Formula  Symmetry  Theory  Result
La4MgSi3O13  P6_3, #173  DFT (r2SCAN)  average La Bader charge 2.22 e; average Mg Bader charge 1.79 e; average Si Bader charge 3.30 e; average O Bader charge -1.58 e
YScNi2  Amm2, #38  DFT (r2SCAN)  average Y Bader charge 1.49 e; average Sc Bader charge 1.46 e; average Ni Bader charge -1.48 e
NiAuF  Pmn2_1, #31  DFT (r2SCAN)  average Ni Bader charge 0.98 e; average Au Bader charge -0.24 e; average F Bader charge -0.74 e
Rb3RuO5  P3_121, #152  DFT (r2SCAN)  average Rb Bader charge 0.87 e; average Ru Bader charge 2.29 e; average O Bader charge -0.98 e
Ni2HfSi  P63/mmc  DFT (r2SCAN)  average Ni Bader charge -0.85 e; average Hf Bader charge 1.75 e; average Si Bader charge -0.05 e
Ag5GaAl6  C2/m  DFT (r2SCAN)  average Ag Bader charge -0.84 e; average Ga Bader charge -0.58 e; average Al Bader charge 0.79 e
Ba3GdScS6  R-3c, #167  r²SCAN+rVV10  average Ba Bader charge 1.49 e; average Gd Bader charge 1.89 e; average Sc Bader charge 1.85 e; average S Bader charge -1.37 e
EuPdAl4Si2  P4/mmm, #123  DFT (r2SCAN)  average Eu Bader charge 1.27 e; average Pd Bader charge -3.95 e; average Al Bader charge 1.68 e; average Si Bader charge -2.03 e
LiBa2Cu3O6  Fmmm, #69  DFT (r2SCAN)  average Li Bader charge 0.91 e; average Ba Bader charge 1.60 e; average Cu Bader charge 1.02 e; average O Bader charge -1.19 e
CsRb2SbBr6  P2_1/c, #14  r²SCAN+rVV10  average Cs Bader charge 0.84 e; average Rb Bader charge 0.85 e; average Sb Bader charge 1.46 e; average Br Bader charge -0.67 e
AgSbH2Cl8  C2/m  r²SCAN+rVV10  average Ag Bader charge 0.64 e; average Sb Bader charge 2.34 e; average H Bader charge 0.36 e; average Cl Bader charge -0.46 e
C8H13NO3  P-1, #2  r²SCAN+rVV10  average C Bader charge 0.36 e; average H Bader charge 0.08 e; average O Bader charge -1.09 e; average N Bader charge -0.71 e
Nb4InSnC2  P-6m2, #187  DFT (r2SCAN)  average Nb Bader charge 1.25 e; average In Bader charge -0.55 e; average Sn Bader charge -0.66 e; average C Bader charge -1.89 e
Ba2MnCl6  P2_1/c, #14  r²SCAN+U+rVV10  average Ba Bader charge 1.62 e; average Mn Bader charge 1.44 e; average Cl Bader charge -0.78 e
NbWB3  Cmcm  DFT (r2SCAN)  average Nb Bader charge 1.44 e; average W Bader charge 0.82 e; average B Bader charge -0.75 e
TaWSi4  C2/m, #12  DFT (r2SCAN)  average Ta Bader charge 0.94 e; average W Bader charge 0.14 e; average Si Bader charge -0.27 e
ErNiSi2  Cmcm, #63  DFT (r2SCAN)  average Er Bader charge 1.62 e; average Ni Bader charge -1.04 e; average Si Bader charge -0.29 e
V15Ru  Pm-3m, #221  DFT (r2SCAN)  average V Bader charge 0.12 e; average Ru Bader charge -1.82 e
CsYBe2F8  R32  DFT (r2SCAN)  average Cs Bader charge 0.95 e; average Y Bader charge 2.43 e; average Be Bader charge 1.78 e; average F Bader charge -0.87 e
C7H7BBr2O4  P-1  r²SCAN+rVV10  average C Bader charge 0.04 e; average H Bader charge 0.41 e; average B Bader charge 2.32 e; average O Bader charge -1.34 e; average Br Bader charge -0.05 e
KCuMoCl6  C2/c  r²SCAN+U+rVV10  average K Bader charge 0.88 e; average Cu Bader charge 1.03 e; average Mo Bader charge 1.77 e; average Cl Bader charge -0.61 e
Y2Fe12As7  P-6, #174  DFT (r2SCAN)  average Y Bader charge 1.67 e; average Fe Bader charge 0.40 e; average As Bader charge -1.16 e
Hf5N4  R-3m, #166  DFT (r2SCAN)  average Hf Bader charge 1.60 e; average N Bader charge -2.00 e
Mn5B6  Cmmm, #65  DFT (r2SCAN)  average Mn Bader charge 0.76 e; average B Bader charge -0.64 e
C19H18O2  P2_1, #4  r²SCAN+rVV10  average C Bader charge 0.07 e; average H Bader charge 0.06 e; average O Bader charge -1.19 e
Ca2Au3Ga5  Cmc2_1, #36  DFT (r2SCAN)  average Ca Bader charge 1.40 e; average Au Bader charge -1.25 e; average Ga Bader charge 0.19 e
In2SiTe  I-42d  r²SCAN+rVV10  average In Bader charge 0.55 e; average Si Bader charge -0.41 e; average Te Bader charge -0.68 e
Ag5Se2F  Cm, #8  DFT (r2SCAN)  average Ag Bader charge 0.35 e; average Se Bader charge -0.50 e; average F Bader charge -0.76 e
K2Ag4Se3  C2/m  DFT (r2SCAN)  average K Bader charge 0.81 e; average Ag Bader charge 0.23 e; average Se Bader charge -0.85 e
Na2Po5  C2/m, #12  r²SCAN+rVV10  average Na Bader charge 0.86 e; average Po Bader charge -0.34 e
BiAuOTe  P4/nmm, #129  DFT (r2SCAN)  average Bi Bader charge 1.65 e; average Au Bader charge -0.07 e; average O Bader charge -1.23 e; average Te Bader charge -0.34 e
KCu2TaS4  Ama2  DFT (r2SCAN)  average K Bader charge 0.88 e; average Cu Bader charge 0.47 e; average Ta Bader charge 1.92 e; average S Bader charge -0.94 e